## O vacancy near the interface between amorphous HfO2 and monolayer WSe2, HfO2 on top, 3-coordinated site (all Hf) in amorphous HfO2, 1.5 Å away from interface 2
r2SCAN+rVV10 results
remark: one site in one model; one charge is only metastable; a nearby site is lower; a lower state of another sort isn't counted; a lower structure may be missing; the same calculation in HSE06 missed its lab check
trap level Et(+2/+1) measured from EV of the WSe2 monolayer: 1.46 eV